Simulation summary

Within r2SCAN+rVV10 with HSE06 band edges, Pnma Rb2ZnCl4(011) on Aea2 Si2CN4(100), fit 2 is found to have a barrier height for holes going from Rb2ZnCl4 to Si2CN4 of -1.53 eV and a barrier height for electrons going from Si2CN4 to Rb2ZnCl4 of -1.33 eV.
Within r2SCAN+rVV10 with HSE06 band edges, F-43m GaSb(110) on F-43m CuI(110) is found to have a barrier height for holes going from GaSb to CuI of 0.969 eV and a barrier height for electrons going from CuI to GaSb of -0.972 eV.
Within r2SCAN+rVV10 with HSE06 band edges, rhombohedral AgScO2(0001) on a rhombohedral Sb2Te3(0001) substrate is found to have a barrier height for holes going from AgScO2 to Sb2Te3 of -0.182 eV and a barrier height for electrons going from Sb2Te3 to AgScO2 of 3.13 eV.
Within r2SCAN+rVV10 with HSE06 band edges, P42/mnm RuIn3(001) on P42/nmc HfO2(001) is found to have a barrier height for holes going from RuIn3 to HfO2 of 4.72 eV and a barrier height for electrons going from HfO2 to RuIn3 of -1.03 eV.